We ran MACE-MPA-0+D3(BJ) (machine-learned potential) on GaBN2 (P-4m2) (remark: doubtful: the cell and its end members may not have kept one structure) and found that its ΔE_mix vs. F-43m GaN and F-43m BN is 326.3 meV atom⁻¹.